Computed values

Formula	Space group	System	Method	Remark	Result
CsSbS2	P21/c, no. 14	CB electrons	HSE06 with spin–orbit coupling	-	highest power factor over relaxation time (300 K) 10 ×10¹⁰ W/(m K² s); highest power factor over relaxation time (600 K) 18 ×10¹⁰ W/(m K² s); highest power factor over relaxation time (900 K) 22 ×10¹⁰ W/(m K² s)
Ba2Ca2BiPO	I4mm, no. 107	CB electrons	r2SCAN with spin–orbit coupling	The undoped crystal's own electrons and holes change the coefficient by 10 μV/K or more up to 10¹⁸ per cm³ at 300 K, up to 10¹⁹ at 600 K and up to 10¹⁹ at 900 K, and the second set's often at heavier doping and lower temperature too. Those values hang on the gap, and on giving electrons and holes the same relaxation time. r2SCAN usually makes a gap too narrow. HSE06 gives these bands a gap of 0.37 eV	highest power factor over relaxation time (300 K) 2.5 ×10¹⁰ W/(m K² s); highest power factor over relaxation time (600 K) 7.0 ×10¹⁰ W/(m K² s); highest power factor over relaxation time (900 K) 12 ×10¹⁰ W/(m K² s)
potassium orthogermanate	P-1, no. 2	CB electrons	HSE06 with spin–orbit coupling	-	highest power factor over relaxation time (300 K) 2.8 ×10¹⁰ W/(m K² s); highest power factor over relaxation time (600 K) 7.8 ×10¹⁰ W/(m K² s); highest power factor over relaxation time (900 K) 14 ×10¹⁰ W/(m K² s)
Ag2BeSiSe4	I-4, no. 82	CB electrons	r2SCAN with spin–orbit coupling	-	highest power factor over relaxation time (with a coefficient of at least 100 microvolt per K, 300 K) 1.7 ×10¹⁰ W/(m K² s); highest power factor over relaxation time (with a coefficient of at least 100 microvolt per K, 600 K) 4.5 ×10¹⁰ W/(m K² s); highest power factor over relaxation time (with a coefficient of at least 100 microvolt per K, 900 K) 12 ×10¹⁰ W/(m K² s)
SrTiTeO6	P312, no. 149	CB electrons	HSE06 with spin–orbit coupling	-	highest power factor over relaxation time (300 K) 4.7 ×10¹⁰ W/(m K² s); highest power factor over relaxation time (600 K) 13 ×10¹⁰ W/(m K² s); highest power factor over relaxation time (900 K) 20 ×10¹⁰ W/(m K² s)
ScCu4In	F-43m, no. 216	positive charge carriers (holes)	HSE06 with spin–orbit coupling	-	highest power factor over relaxation time (300 K) 25 ×10¹⁰ W/(m K² s); highest power factor over relaxation time (600 K) 84 ×10¹⁰ W/(m K² s); highest power factor over relaxation time (900 K) 130 ×10¹⁰ W/(m K² s)
1T-platinum disulfide	-	positive charge carriers (holes)	r2SCAN with spin–orbit coupling	The undoped crystal's own electrons and holes change the coefficient by 10 μV/K or more up to 10¹⁸ per cm³ at 600 K and up to 10¹⁹ at 900 K, and the second set's often at heavier doping and lower temperature too. Those values, of which some even have their sign reversed, hang on the gap, and on giving electrons and holes the same relaxation time. r2SCAN usually makes a gap too narrow. HSE06 gives these bands a gap of 1.30 eV	highest power factor over relaxation time (300 K) 25 ×10¹⁰ W/(m K² s); highest power factor over relaxation time (600 K) 58 ×10¹⁰ W/(m K² s); highest power factor over relaxation time (900 K) 96 ×10¹⁰ W/(m K² s)
Bi2OSe2	P4/nmm, no. 129	positive charge carriers (holes)	HSE06 with spin–orbit coupling	-	highest power factor over relaxation time (300 K) 24 ×10¹⁰ W/(m K² s); highest power factor over relaxation time (600 K) 50 ×10¹⁰ W/(m K² s); highest power factor over relaxation time (900 K) 79 ×10¹⁰ W/(m K² s)
Sr2VN3	Cmce	electrons	r2SCAN with spin–orbit coupling	-	highest power factor over relaxation time (300 K) 6.6 ×10¹⁰ W/(m K² s); highest power factor over relaxation time (600 K) 16 ×10¹⁰ W/(m K² s); highest power factor over relaxation time (900 K) 23 ×10¹⁰ W/(m K² s)
Na5CuO2S	P4/mmm, no. 123	CB electrons	r2SCAN with spin–orbit coupling	-	highest power factor over relaxation time (300 K) 6.2 ×10¹⁰ W/(m K² s); highest power factor over relaxation time (600 K) 17 ×10¹⁰ W/(m K² s); highest power factor over relaxation time (900 K) 26 ×10¹⁰ W/(m K² s)
Lu2WO6	P2/c	electrons	HSE06 with spin–orbit coupling	The electrons are so heavy that they may hop rather than move in bands, which the calculation assumes	highest power factor over relaxation time (300 K) 7.2 ×10¹⁰ W/(m K² s); highest power factor over relaxation time (600 K) 10 ×10¹⁰ W/(m K² s); highest power factor over relaxation time (900 K) 10 ×10¹⁰ W/(m K² s)
Ba2MgB6O12	R-3, no. 148	positive charge carriers (holes)	r2SCAN with spin–orbit coupling	-	highest power factor over relaxation time (300 K) 16 ×10¹⁰ W/(m K² s); highest power factor over relaxation time (600 K) 19 ×10¹⁰ W/(m K² s); highest power factor over relaxation time (900 K) 19 ×10¹⁰ W/(m K² s)
Sr4SeS3	P4/mmm, no. 123	positive charge carriers (holes)	r2SCAN with spin–orbit coupling	-	highest power factor over relaxation time (300 K) 4.9 ×10¹⁰ W/(m K² s); highest power factor over relaxation time (600 K) 16 ×10¹⁰ W/(m K² s); highest power factor over relaxation time (900 K) 34 ×10¹⁰ W/(m K² s)
hafnium triselenide	P21/m, no. 11	CB electrons	HSE06 with spin–orbit coupling	-	highest power factor over relaxation time (with a coefficient of at least 100 microvolt per K, 600 K) 56 ×10¹⁰ W/(m K² s)
SrLa2Se4	I-42d, no. 122	CB electrons	r2SCAN with spin–orbit coupling	-	highest power factor over relaxation time (with a coefficient of at least 100 microvolt per K, 300 K) 16 ×10¹⁰ W/(m K² s)
RbSb2Se4	P-1, no. 2	positive charge carriers (holes)	HSE06 with spin–orbit coupling	-	highest power factor over relaxation time (300 K) 6.5 ×10¹⁰ W/(m K² s); highest power factor over relaxation time (600 K) 15 ×10¹⁰ W/(m K² s); highest power factor over relaxation time (900 K) 22 ×10¹⁰ W/(m K² s)